DFT results

Task: estimate the transition-state theory on optB88-vdW//r2SCAN+rVV10 (no better than guessing on published processes) result for the initial uptake of RuO4 after the inhibitor ethanol (100 Pa; a full layer wherever it stays) on bare TiN(100) surface versus an amorphous SiO2 surface with 4.1 OH per nm² (precursor at 10 Pa) (remark: r2SCAN+rVV10 missed its lab check on sticking probabilities; first steps on ideal surfaces, not a film's selectivity; one patch of a glass that a learned potential made; the limits are for a further step that takes 1 s or no time; the slab has a lower form; this approach missed its lab check on selectivity; uptake on TiN(100) is rough).
Answer: lower limit of log10 of the uptake rate on TiN(100) over that on SiO2 at 150 °C 10.1, lower limit of log10 of the uptake rate on TiN(100) over that on SiO2 at 250 °C 9.0, lower limit of log10 of the uptake rate on TiN(100) over that on SiO2 at 350 °C 8.2, log10(r_TiN(100)/r_SiO2) upper bound (150 °C) 22.2, log10(r_TiN(100)/r_SiO2) upper bound (250 °C) 21.1 and log10(r_TiN(100)/r_SiO2) upper bound (350 °C) 20.3